Computed values

DFT-HSE06 predicts that Al_i in baddeleyite-type hafnium(IV) oxide (remark: a lower state may be missing; the host's gap may be too narrow; this method missed its lab check) has an E(+3/+1) - E_VBM of 4.42 eV and an E_CBM - E(+3/+1) of 1.26 eV.
rev-vdW-DF2 gives Sb substitutional at the Sn site of freestanding single-layer 1T-SnS2 (remark: such values missed their lab check) an E(+1/0) - E_VBM of 0.68 eV, an E_CBM - E(+1/0) of 0.80 eV, a CTL (+1/0) w.r.t. vacuum of -6.27 eV, an E(0/−1) - E_VBM of 1.29 eV, an E_CBM - E(0/−1) of 0.20 eV and a CTL (0/-1) w.r.t. vacuum of -5.66 eV.